Computed values

With r2SCAN ΔSCF on r2SCAN+rVV10 geometries, we obtain for an N atom (bonded to C and W; accepting an H bond from O) of intact adsorbed W(NtBu)2(NMe2)2 on non-crystalline Al2O3 carrying 7.2 OH per nm² of surface (adsorbate coverage of 0.45 per nm²) (remark: its lab check passed, but had no case like this; one small patch, and a learned potential made the glass; the surface is metastable, as it has a lower form; at best metastable, as a reacted form is lower) a N 1s core-level binding energy (CLBE, from the surface's pre-adsorption vacuum level, aligned to one measured peak) of 402.29 eV.
With r2SCAN ΔSCF on r2SCAN+rVV10 geometries, we obtain for an N atom (bonded to 2 H and N, and to Hf of the surface; donating an H bond to O; one of 2 alike) of intact adsorbed N2H4 on bare monoclinic HfO2(001) (coverage 0.95 per nm²) (remark: its lab check passed, but had no case like this; the surface is metastable, as it has a lower form) a N 1s core-level binding energy (CLBE, from the surface's pre-adsorption vacuum level, aligned to one measured peak) of 407.01 eV.
Calculations on an N atom (bonded to C and W) of intact adsorbed W(NtBu)2(NMe2)2 on clean MgO(100) surface (adsorbate coverage of 0.57 per nm²) with PBEsol ΔSCF on r2SCAN+rVV10 geometries (remark: its lab check passed, but had no case like this; less sure, as electrons probably drifted into a level that the hole pulls down) yield a N 1s core-level binding energy (CLBE, from the surface's pre-adsorption vacuum level, aligned to one measured peak) of 401.78 eV.
Calculations on an N atom (bonded to 2 C and W, and to Si of the surface; one of 2 alike) of intact adsorbed W(NtBu)2(NMe2)2 on bare (010) surface of NiSi (space group Pnma, b < a and b < c) (adsorbate coverage of 0.44 per nm²) with RPBE ΔSCF on r2SCAN+rVV10 geometries (remark: its lab check passed, but had no case like this; the thin slab distorts; the surface is metastable, as it has a lower form; partly dissociated, with a bond stretched by over 18%) yield a N 1s binding energy (referenced to the Fermi level, calibrated to one measured line) of 399.19 eV.
Calculations on an N atom (in C2H6N; bonded to 2 C, and to Ge of the surface) of the adsorbed product of the step Zr(NMe2)4 → Zr(NMe2)3* + NMe2* on bare Ge(100) slab with p(2×2) dimer buckling (adsorbate coverage of 0.78 per nm²) with PBEsol ΔSCF on r2SCAN+rVV10 geometries (remark: its lab check passed, but had no case like this; the product may have lower forms) yield a N 1s core-level binding energy (CLBE, from the surface's pre-adsorption vacuum level, aligned to one measured peak) of 402.72 eV.
Calculations on an N atom (in C5H9N2, which has no bond to the surface; bonded to 3 C; one of 2 alike) of reacted 1,3-dimethylimidazol-2-ylidene (turned into C5H9N2 (with H from the slab, with no bond to the surface)) on amorphous SiO2 terminated with 2.1 OSiMe3 and 2.1 OH per nm² (adsorbate coverage of 0.69 per nm²) with r2SCAN ΔSCF on r2SCAN+rVV10 geometries (remark: its lab check passed, but had no case like this; one small patch, and a learned potential made the glass; the surface is metastable, as it has a lower form; other products may be lower) yield a N 1s core-level binding energy (CLBE, from the surface's pre-adsorption vacuum level, aligned to one measured peak) of 407.14 eV.
Calculations on a surface N atom (bonded to 2 Si, and to C of the adsorbate; 0.3 Å below the adsorbate-free surface's top heavy atom) beside intact adsorbed hexafluorobutadiene on bare β-Si3N4(0001) (coverage 0.67 per nm²) with r2SCAN ΔSCF on r2SCAN+rVV10 geometries (remark: its lab check passed, but had no case like this; the surface is metastable, as it has a lower form; at best metastable, as a reacted form is lower) yield a N 1s core-level binding energy (CLBE, from the surface's pre-adsorption vacuum level, aligned to one measured peak) of 404.44 eV, a N 1s relative binding energy (substrate line set to zero) of 1.81 eV, an initial-state term of ΔE_B(N 1s) relative to the substrate line of 1.51 eV and a final-state component of the N 1s CLS (referenced to the substrate line) of 0.30 eV.
With PBEsol ΔSCF on r2SCAN+rVV10 geometries, we obtain for a surface N atom (bonded to 2 H and 3 Ti; donating an H bond to Cl, donating an H bond to N; 0.2 Å above the adsorbate-free surface's top heavy atom) beside intact adsorbed AlCl3 on NH-terminated TiN(111) (1 ML of NH on the sites of the next N layer) (adsorbate coverage of 1.08 per nm²) (remark: its lab check passed, but had no case like this; an idealized termination; a bond of the surface opens) a N 1s binding energy (referenced to the Fermi level, calibrated to one measured line) of 398.00 eV and a N 1s relative binding energy (substrate line set to zero) of 0.56 eV.